Calculations on K₂MnO₄ (potassium manganate) (Pnma, no. 62) with HSE06 yield a clamped-ion dielectric permittivity ε(∞) of 2.75, a refractive index n of 1.66, a birefringence δ of 0.044, a sub-bandgap reflectance of 0.061 and an electronic polarizability of 10.1 Å³ per formula unit.

With HSE06, we obtain for VRe₂O₉ (Cmc2₁, no. 36) a clamped-ion dielectric permittivity ε(∞) of 3.33, a refractive index n of 1.82, a birefringence δ of 0.121, a sub-bandgap reflectance of 0.085 and an electronic polarizability of 18.6 Å³ per formula unit.

In experiments on Gd3Ga5O12 (Ia-3d), the refractive index is 1.97 (garnet, single crystal, at 589 nm). Calculations on Gd₃Ga₅O₁₂ garnet with r2SCAN and HSE06 yield a clamped-ion dielectric permittivity ε(∞) of 3.75, an ionic permittivity of 9.07, a refractive index n of 1.94, a birefringence δ of 0.000, a sub-bandgap reflectance of 0.102 and an electronic polarizability of 27.0 Å³ per formula unit.

Calculations on Bi₁₂FeO₂₀ (I222, no. 23) with r2SCAN+U and HSE06 yield a clamped-ion dielectric permittivity ε(∞) of 5.64, an ionic permittivity of 44.0, a refractive index n of 2.37, a birefringence δ of 0.045, a sub-bandgap reflectance of 0.166 and an electronic polarizability of 77.0 Å³ per formula unit.

Calculations on CrS₆F₂ (C2/m, no. 12) with HSE06 yield a clamped-ion dielectric permittivity ε(∞) of 4.30, a refractive index n of 2.07, a birefringence δ of 0.301, a sub-bandgap reflectance of 0.122 and an electronic polarizability of 20.8 Å³ per formula unit.

With r2SCAN and PBEsol+U, we obtain for stannite-type Cu₂CoSiS₄ a clamped-ion dielectric permittivity ε(∞) of 10.2, an ionic permittivity of 1.87, a refractive index n of 3.19, a birefringence δ of 0.044, a sub-bandgap reflectance of 0.274 and an electronic polarizability of 25.3 Å³ per formula unit.

With r2SCAN, we obtain for Rb₇Au₅O₂ (Immm, no. 71) a clamped-ion dielectric permittivity ε(∞) of 4.28, an ionic permittivity of 4.93, a refractive index n of 2.07, a birefringence δ of 0.096, a sub-bandgap reflectance of 0.121 and an electronic polarizability of 54.7 Å³ per formula unit.

With HSE06, we obtain for CaSnTeO₆ (P3̄1c, no. 163) a clamped-ion dielectric permittivity ε(∞) of 3.24, a refractive index n of 1.80, a birefringence δ of 0.170, a sub-bandgap reflectance of 0.081 and an electronic polarizability of 12.3 Å³ per formula unit.

Calculations on Sr5Nb4O15 (P-3m1) with HSE06 yield a clamped-ion dielectric permittivity ε(∞) of 4.25, a refractive index n of 2.06, a birefringence δ of 0.109, a sub-bandgap reflectance of 0.120 and an electronic polarizability of 39.7 Å³ per formula unit.

Calculations on anticotunnite rubidium sulfide with HSE06 yield a clamped-ion dielectric permittivity ε(∞) of 3.27, a refractive index n of 1.81, a birefringence δ of 0.011, a sub-bandgap reflectance of 0.083 and an electronic polarizability of 10.5 Å³ per formula unit.

Calculations on V₂O₃(SeO₄)₂ (C2/c, no. 15) with HSE06 yield a clamped-ion dielectric permittivity ε(∞) of 3.73, a refractive index n of 1.93, a birefringence δ of 0.254, a sub-bandgap reflectance of 0.101 and an electronic polarizability of 22.3 Å³ per formula unit.

With HSE06, we obtain for TiF₃ (titanium trifluoride) (C2/c, no. 15) a clamped-ion dielectric permittivity ε(∞) of 2.36, a refractive index n of 1.54, a birefringence δ of 0.023, a sub-bandgap reflectance of 0.045 and an electronic polarizability of 4.12 Å³ per formula unit.